First-principles data

## NiCo2Mn in Pmma, uniaxial [010] strain of +2%
MEAM (force field) results
energy relative to the unstrained cell: 2.190 meV/atom
uniaxial stress, positive in tension: 3.175 GPa

## Heusler SnNi2Li, +2% (110) biaxial strain, out-of-plane dimension fixed
PET-OMAD-S (machine-learned potential) results
energy relative to the unstrained cell: 8.331 meV/atom
mean in-plane stress, positive in tension: 4.906 GPa

## Bi4Pt in P4/nbm, shear strain of +5.4% between the [110] and [001] directions
WC results
remark: doubtful: it includes the strain energy of another functional's geometry
energy relative to the unstrained cell: 0.579 meV/atom

## ordered Hg0.5Zn0.5S0.75Se0.25 in P3m1, +2.4% (11-20) biaxial strain, out-of-plane dimension fixed
Stillinger-Weber (force field) results
energy relative to the unstrained cell: 13.55 meV/atom
mean in-plane stress, positive in tension: 3.658 GPa

## tetragonal KHF2, uniaxial [110] strain of -0.75%
DFT (LDA) results
energy relative to the unstrained cell: 0.151 meV/atom
uniaxial stress, positive in tension: -0.526 GPa

## NiCu7 in Fm-3m, -2.4% (001) biaxial strain, out-of-plane dimension fixed
PET-OMat-S (machine-learned potential) results
energy relative to the unstrained cell: 14.50 meV/atom
mean in-plane stress, positive in tension: -8.945 GPa

## ordered SnS0.6Se1.4 in Cm, shear strain of +4.5% between the [010] and [100] directions
PBE+D3(BJ) results
energy relative to the unstrained cell: 4.732 meV/atom
shear stress: 1.361 GPa

## ordered AlP0.5As0.5 in P3m1, +1.5% uniaxial deformation along [11-20], cell otherwise fixed
DFT (LDA) results
energy relative to the unstrained cell: 2.209 meV/atom
uniaxial stress, positive in tension: 2.194 GPa

## GaInO3 in R32, (0001) in-plane biaxial strain of +1%
DFT (LDA) results
energy relative to the unstrained cell: 2.699 meV/atom
mean in-plane stress, positive in tension: 3.888 GPa

## HfZr2TiO8 in I-42m, -3% biaxial strain in the (110) plane, other dimensions held
MACE-MPA-0 (machine-learned potential) results
energy relative to the unstrained cell: 24.16 meV/atom
mean in-plane stress, positive in tension: -12.17 GPa

## Ruddlesden-Popper ZrSr2O4, uniaxial [110] strain of -0.5%
DFT-PBEsol results
energy relative to the unstrained cell: 0.207 meV/atom
uniaxial stress, positive in tension: -0.775 GPa

## Ta3Hf2C5 in R-3m, uniaxial [1-100] strain of -0.5%
PET-OMat-S (machine-learned potential) results
energy relative to the unstrained cell: 0.394 meV/atom
uniaxial stress, positive in tension: -2.156 GPa

## kesterite ZnCu2GeTe4, (001) in-plane biaxial strain of +1.6%
AM05 results
energy relative to the unstrained cell: 2.919 meV/atom
mean in-plane stress, positive in tension: 1.087 GPa

## Hf2Ti3C2N3 in I4/mmm, +2.4% (001) biaxial strain, out-of-plane dimension fixed
PET-OMat-S (machine-learned potential) results
energy relative to the unstrained cell: 22.07 meV/atom
mean in-plane stress, positive in tension: 12.64 GPa

## Mg5ZnO6 in C2/m, +1% biaxial strain in the (001) plane
DFT-PBE results
energy relative to the unstrained cell: 1.690 meV/atom
mean in-plane stress, positive in tension: 2.988 GPa

## Bi2O2Se in I4/mmm, (110) in-plane biaxial strain of -0.8%
SevenNet-0 (machine-learned potential) results
energy relative to the unstrained cell: 1.099 meV/atom
mean in-plane stress, positive in tension: -1.165 GPa

## PbSi4C5 in R3m, +2.4% (0001) biaxial strain, out-of-plane dimension fixed
PET-MAD-S 1.6 (machine-learned potential) results
energy relative to the unstrained cell: 20.26 meV/atom
mean in-plane stress, positive in tension: 10.79 GPa

## SnTiZn2O6 in R3, uniaxial [0001] strain of +0.5%
DFT-PBEsol results
energy relative to the unstrained cell: 0.129 meV/atom
uniaxial stress, positive in tension: 0.978 GPa

## Al2MgS2Se2 in I41md, (001) in-plane biaxial strain of +1.2%
DFT-PBEsol results
energy relative to the unstrained cell: 1.272 meV/atom
mean in-plane stress, positive in tension: 0.866 GPa

## InS, sheet, -0.75% uniaxial strain in its plane, at right angles to a shortest lattice vector
DFT-PBEsol results
energy relative to the unstrained cell: 0.476 meV/atom
uniaxial stress, positive in tension: -0.437 N/m

## Ti3Nb2VN6 in Amm2, +3% biaxial strain in the (001) plane
PET-OMat-S (machine-learned potential) results
energy relative to the unstrained cell: 30.66 meV/atom
mean in-plane stress, positive in tension: 15.59 GPa

## LiZnN in F-43m, +1.6% biaxial strain in the (110) plane
PW91 results
energy relative to the unstrained cell: 3.650 meV/atom
mean in-plane stress, positive in tension: 3.681 GPa

## Si2GeSn in P-4m2, +2.4% biaxial strain in the (001) plane, other dimensions held
GFN1-xTB (tight binding) results
energy relative to the unstrained cell: 13.62 meV/atom
mean in-plane stress, positive in tension: 3.409 GPa

## Ga2InScO6 in R3, (0001) in-plane biaxial strain of +0.75%
DFT-PBE results
energy relative to the unstrained cell: 1.285 meV/atom
mean in-plane stress, positive in tension: 2.655 GPa